Compound, System, Functional, Remark, Result
amorphous indium gallium oxide with an atomic In:Ga ratio of 1:1, "O atom (neighbours Ga at 1.88 Å (which has 4 O), Ga at 1.91 Å (5 O), In at 2.16 Å (5 O)), defect-free, quenched sample 5, 1 eV broadening, energy scale calibrated to ZnO's measured peak", r2SCAN with a full core hole, such values missed their lab check; a learned potential made the glass, onset of the O K-edge absorption (where the cross-section reaches 0.25 Mb) 532.37 eV; centroid of the O K-edge absorption (over 528 to 548 eV) 538.62 eV; peak energy of the O K-edge absorption (1st of 3 peaks) 534.2 eV; peak energy of the O K-edge absorption (2nd of 3 peaks) 538.1 eV; peak energy of the O K-edge absorption (3rd of 3 peaks) 541.3 eV
α-cristobalite SiO2(101) with 4.9 single silanols per nm², "O atom (in HIOSb; bonded to H and Sb; accepting an H bond from O, donating an H bond to O) of the adsorbed product of the step O-SbI2* + H2O → O-SbI(OH)* + HI (earlier: SbI3 binds at O-H and loses I as HI), coverage 0.61 per nm²", PBEsol ΔSCF on r2SCAN+rVV10 geometries, "not checked against measurements; the product may have lower forms; less sure, as electrons probably drifted into a level that the hole pulls down", core-level O 1s binding-energy shift (relative to O bonded to 2 H in gaseous H2O) -2.15 eV